Calculated properties

The metal atom (of those within 4 Å) whose 1s level changes most at interstitial H (charge +1) in In-Ga-Zn oxide (amorphous, 2:1:2 metal atomic ratio) was studied in HSE06 ΔSCF on r2SCAN geometries (remark: not checked against measurements; a learned potential made the glass; without the cell's charged background, about 0.2 eV higher per unit of positive charge; some sites include a lasting rearrangement of the glass), where its In 3d binding energy minus its mean value in the defect-free film (averaged over 6 In sites) equals 0.24 eV, its lowest In 3d chemical shift from the mean indium binding energy in the defect-free film (6 sites where the atom is indium) equals -0.10 eV, its In 3d binding energy minus its mean over In atoms in the defect-free film, highest of 6 sites where the atom in question is In equals 0.43 eV, its ΔEB(In 3d) relative to the In average in the defect-free film (mean of the 3 sites coordinated to 5 O) equals 0.37 eV and its ΔEB(In 3d) relative to the In average in the defect-free film (mean of the 3 sites coordinated to 6 O) equals 0.11 eV.
An In atom (neighbours O at 2.03, 2.16, 2.22 and 2.32 Å; H at 1.89 and 2.45 Å; nearest metal In at 3.13 Å; 1.89 Å from the defect) at an O vacancy holding two H (charge 0; as two H on metals; the missing O was bonded to 2 In and 1 Zn; nearest metals In at 2.0 Å, In at 2.4 Å, Zn at 3.2 Å, Ga at 3.3 Å and Ga at 3.6 Å) in amorphous form of InGaZnO4 was studied in LAK ΔSCF on r2SCAN geometries (remark: not checked against measurements; a learned potential made the glass), where its ΔEB(In 3d) with respect to the pristine-film In average equals 0.06 eV.
An In atom (with a share of the trapped electrons; neighbours O at 2.13, 2.21, 2.22 and 2.42 Å; nearest metal Ga at 2.69 Å; 2.03 Å from the defect) at an O vacancy (charge 0; the missing O was bonded to 1 In, 1 Ga and 1 Zn; nearest metals Ga at 1.4 Å, Zn at 2.0 Å, In at 2.0 Å, In at 3.3 Å and Zn at 3.4 Å) in In-Ga-Zn oxide (amorphous, 2:3:1 metal atomic ratio) was studied in LAK ΔSCF on r2SCAN geometries (remark: not checked against measurements; a learned potential made the glass), where its ΔEB(In 3d) with respect to the pristine-film In average equals -0.30 eV.
An In atom (neighbours O at 2.14, 2.15, 2.22 and 2.27 Å; H at 1.77 Å; nearest metal Ga at 2.98 Å; 1.77 Å from the defect) at an O vacancy holding one H (charge +1; as H on metal; the missing O was bonded to 2 In and 1 Zn; nearest metals In at 1.9 Å, Zn at 2.3 Å, In at 2.6 Å, Ga at 2.9 Å and Ga at 3.3 Å) in In-Ga-Zn oxide (amorphous, 3:2:1 metal atomic ratio) was studied in r2SCAN ΔSCF (remark: not checked against measurements; a learned potential made the glass; includes a lasting rearrangement of the glass; without the cell's charged background, about 0.2 eV higher per unit of positive charge), where its ΔEB(In 3d) with respect to the pristine-film In average equals 0.81 eV.
An In atom (neighbours O at 2.13, 2.19, 2.21 and 2.33 Å; H at 1.80 Å; nearest metal Zn at 3.07 Å; 1.8 Å from the defect) at interstitial H (charge -1; as H on metal; nearest metals In at 1.8 Å, In at 2.0 Å, Zn at 3.0 Å, Zn at 3.0 Å and Zn at 3.2 Å) in In-Ga-Zn oxide (amorphous, 1:1:4 metal atomic ratio) was studied in r2SCAN ΔSCF (remark: not checked against measurements; a learned potential made the glass; usually not the lowest form at this charge; includes a lasting rearrangement of the glass; without the cell's charged background, about 0.2 eV higher per unit of positive charge), where its ΔEB(In 3d) with respect to the pristine-film In average equals 0.23 eV.
Antimony at the indium position (SbIn) in cubic In2O3 (charge +2, on the In site with 6 O at 2.18 Å, atom: In with 6 O at 2.10 to 2.33 Å, 3.4 Å from the defect) was studied in HSE06 ΔSCF on r2SCAN geometries (remark: such values missed their lab check, which had only other elements), where its In 3d core-level shift relative to the same site in the perfect crystal equals 0.88 eV and its In 3d core-level binding energy shift relative to the average over In sites in the perfect crystal equals 0.89 eV.
Within LAK ΔSCF on r2SCAN geometries, an In atom (with a share of the trapped electrons; neighbours O at 2.13, 2.23, 2.25 and 2.27 Å; nearest metal Zn at 2.78 Å; 1.54 Å from the defect) at an O vacancy holding one H (charge -1; as H on metal; the missing O was bonded to 2 In and 2 Ga; nearest metals In at 1.5 Å, Zn at 1.7 Å, In at 2.3 Å, Ga at 2.8 Å and Ga at 3.7 Å) in In-Ga-Zn oxide (amorphous, 4:2:3 metal atomic ratio) (remark: not checked against measurements; a learned potential made the glass; metals trap two of the electrons, and in HSE06 such forms are almost never as stable as charge +1; without the cell's charged background, about 0.2 eV higher per unit of positive charge) is found to have a ΔEB(In 3d) with respect to the pristine-film In average of 0.06 eV.
Within LAK ΔSCF on r2SCAN geometries, an In atom (neighbours O at 2.01, 2.04, 2.06 and 2.12 Å; nearest metal Ga at 3.21 Å) in amorphous In-Ga-Zn oxide (In:Ga:Zn = 1:3:2) (defect-free, quenched sample 1) (remark: not checked against measurements; a learned potential made the glass) is found to have a ΔEB(In 3d) with respect to the pristine-film In average of 0.05 eV.